a free-standing (111) film of 5 cation layers cut from polar orthorhombic (Pca21) HfO2, polar axis c, at -3% biaxial strain, with 1 × (OH⁻ added on the positive face and H⁺ added on the negative face) per 42 Å² cell by r2SCAN+rVV10 (remark: not checked against measurements; sensitive to the arrangement of H; the k-mesh can miss a band edge) -> ionisation energy of the positively polarised face 6.56 eV, IE of the P⁻ face 6.53 eV, χ (P⁺ surface) 1.89 eV, EA (negative polar face) 1.85 eV, calculated band-gap energy (counting any surface states) 4.67 eV